Calculated properties

Crystal & Space group & Theory & Result \\
\hline
LiInO2 & I41/amd & hybrid DFT (HSE06) & theoretical minimum vertical gap between the valence and conduction bands 4.17 eV \\
Mg$_5$CdTe$_2$O$_{12}$ & P1, No. 1 & r2SCAN, averaged at 300 K & direction-averaged hole mass 4.68 m0 \\
NbSF3 & Imm2 & r2SCAN+D4 & density 2.97 g/cc; energy relative to the most stable decomposition products 150 meV per atom \\
TbNi2CuSi6 & Cmcm, #63 & DFT (r2SCAN) & average volume per atom 14.5 A^3/atom \\